Simulation summary

substrate-free ultrathin HfO2 film (polar orthorhombic Pmn21 parent phase, (100) orientation, 8 cation layers), indexed with a = 3.4 Å, b = 5.1 Å, c = 3.8 Å, no adsorbates by r²SCAN+rVV10 (remark: not checked against measurements) -> mean Bader charge of the cations in cation layer 1, counted inward from the surface and averaged over the two faces 2.57 e, mean Bader charge of the cations in cation layer 2, counted inward from the surface and averaged over the two faces 2.66 e, mean Bader charge of the cations in cation layer 3, counted inward from the surface and averaged over the two faces 2.65 e, mean Bader charge of the cations in cation layer 4, counted inward from the surface and averaged over the two faces 2.66 e
initially bare β-Si3N4(10-10) surface after substitution of 3 F for each of 1.5 N atoms per nm², A = 1.32 nm² per surface cell by r²SCAN+rVV10 (remark: a rebuilt layer, which a real surface needn't reach) -> no. of broken back bonds (whole cell) 3
fluorine-terminated bixbyite-type Y2O3(111) with a F surface density of 3.1 nm⁻², reaction Y(CH3)* + 2 F* → Y vacancy + YF2(CH3)(g) at a top Y atom (originally bonded to 3 O and 3 F), A = 1.94 nm² per surface cell by r²SCAN+rVV10 (remark: not checked against measurements) -> desorption energy of the volatile etch product 8.42 eV
the reaction Al(C2H5)3* → Al(C2H5)2* + C2H5* on Al/Ni-terminated NiAl(110) precovered with 5.3 C2H5 per nm², 0.94 nm² cell by RPBE//rev-vdW-DF2 (remark: counts from the reactant's rearranged layer; the top may be too high, as its layer is in a higher form than the reactant's; it binds differently on the clean surface) -> ΔΔE_TS (covered − clean, each vs. gas phase) 3.61 eV
Mo (Im-3m, cubic), sheared along [11-1] on (123), cell otherwise free to relax by r²SCAN -> minimum acoustic wave modulus ρv_min² (21% shear strain) 23.6 GPa
formation of [LaF3(OH)(H2O)3]⁻ from aqueous [LaF3(H2O)5] with release of H2O and H⁺ by LC-ωPBE-D3(BJ)/SMD//B3LYP-D4 with no outer waters and a literature proton hydration energy (remark: the same calculation in ωB97M-V/SMD missed its lab check; the method's mean absolute error on like measurements is 4.1 log units) -> pK_a at 25 °C 14.7
reactant complex of the gas-phase reaction Hf(CH3O)3Cp + Si(OH)(NH2)3 → Hf(OSi(NH2)3)(CH3O)2Cp + CH3OH, singlet; second reactant: a molecular model of a silanol on nitride; surface modeled: silicon nitride by ωB97M-V//ωB97X-D3(BJ) (remark: not checked against measurements) -> ΔH_298 with respect to the isolated reactants -59.6 kJ/mol
h-BN, P_i, μi = μi(pure element) for every species by rev-vdW-DF2 with HSE06 band edges (remark: a lower state may be missing; not checked against measurements) -> formation energy ΔEf with the Fermi level at the center of the bandgap 5.25 eV, thermodynamically stable charge state at EF = E_VBM + Eg/2 0.00 e
Si dangling bond with three Si back-bonds in the near-interface region of Si(001) covered by HfO2, 0.7 Å into the Si from interface 2, the lower (001) face of Si against HfO2, total charge 0, reaction: Si• + HCl → Si-Cl + H by HSE (remark: one path at one site in one model; the bonds that change differ from those named; the released atom ends up bonded, not free; an end point may not be fully relaxed; the products have a lower arrangement; not checked against measurements) -> reverse reaction barrier 1.14 eV, energy difference between final and initial states, E_f − Ei -1.00 eV
wurtzite-structure AlN containing 4.17 at.% lithium and 4.17 at.% vanadium relative to total cations, zero stress, one Al44Li2V2N48 SQS supercell, coherent switching path through the planar layered-hexagonal structure by GGA-PBEsol (remark: the same calculation in r2SCAN+rVV10 missed its lab check; real films switch at far lower fields) -> intrinsic coercive field from the maximum slope of the switching path, forward 21.0 MV/cm, backward intrinsic coercive field (maximum-slope estimate from the switching path) 19.4 MV/cm
aluminum nitride (AlN), Ge_Al-Va_N associate, lowest-energy configuration for each charge state by HSE (remark: not checked against measurements) -> algebraically smallest eigenvalue of Pij, the elastic dipole tensor, in the 0 charge state (positive if the crystal expands) -5.1 eV, intermediate eigenvalue of the elastic dipole tensor in charge state 0 (positive for lattice expansion) -5.1 eV, largest eigenvalue of the defect force-dipole tensor at charge 0 (positive when the defect expands the lattice) 14.1 eV
scission of SiH2I* into SiHI* and H* on the (100) face of the δ phase of Ni2Si terminated by Ni (axes b < a < c) by harmonic transition-state theory on r²SCAN+rVV10//rev-vdW-DF2 (remark: the same calculation in rev-vdW-DF2 missed its lab check on barriers; a pose with a barely broken bond is lower) -> log10 kf(200 °C) in s⁻¹ 7.6, log10 kf(300 °C) in s⁻¹ 8.6, log10 kf(400 °C) in s⁻¹ 9.4
brookite TiO2 with 2 Er for Ti and 1 O vacancy in 8 formula units, lowest arrangement found, stress-free by HSE06 on r²SCAN+rVV10 geometries (remark: the same calculation in r2SCAN+rVV10 missed its lab check; the brookite cell is partly reconstructed; these methods wrongly put other TiO2 phases below rutile; the brookite cell's phonons weren't tested) -> total energy with respect to the rutile phase -134.1 meV per formula unit
L12 Al3Sc (Pm-3m), Ag on Al's site by r²SCAN (remark: not checked against measurements) -> minimum principal component of the elastic dipole tensor (positive = expansive) 0.4 eV, middle principal value of the elastic dipole tensor Pij (positive = expands the crystal) 1.9 eV, highest principal component of the elastic dipole tensor, P_max (positive for expansion of the host) 1.9 eV
gaseous HNSi, name: iminosilylene by CCSD(T)//ωB97X-D3(BJ) (remark: not checked against measurements; more diffuse functions might bind the anion more; the ion is at best metastable) -> E(neutral) − E(anion) at the anion's equilibrium geometry 0.19 eV
CrCl2⁻ formation by electron attachment to gas-phase CrOCl2 with loss of a neutral oxygen atom by B2GP-PLYP-D3(BJ)//ωB97X-D3(BJ) (remark: not checked against measurements; spin-contaminated) -> reaction threshold energy from thermochemistry at 0 K 2.20 eV